{"compound": "interstitial H in amorphous In-Ga-Zn oxide (In:Ga:Zn = 5:1:3)", "method": "HSE06 (relaxed in HSE06)", "remark": "a learned potential made the glass; the activation energy is too high, to judge by measurements", "spread (σ) between samples of the long-range migration energy barrier from the most stable site, charge +1 [eV]": 0.18}
{"compound": "interstitial H in non-crystalline In-Sn oxide of metal ratio In:Sn = 9:1", "method": "DD-PBE0", "remark": "a learned potential made the glass; the activation energy is too high, to judge by measurements on In-Ga-Zn oxides", "spread (σ) between samples of the long-range migration energy barrier from the most stable site, charge +1 [eV]": 0.17}
{"compound": "interstitial H in amorphous In2O3 (in cells of 150 atoms)", "method": "HSE06 (relaxed in HSE06)", "remark": "a learned potential made the glass; the activation energy is too high, to judge by measurements on In-Ga-Zn oxides", "spread (σ) between samples of the long-range migration energy barrier from the most stable site, charge +1 [eV]": 0.09}
{"compound": "H at an interstitial site in amorphous In-W-Zn oxide (In:W:Zn = 3:1:2 at. ratio)", "method": "HSE06 (relaxed in HSE06)", "remark": "a learned potential made the glass; the activation energy is too high, to judge by measurements on In-Ga-Zn oxides", "spread (σ) between samples of the long-range migration energy barrier from the most stable site, charge +1 [eV]": 0.16}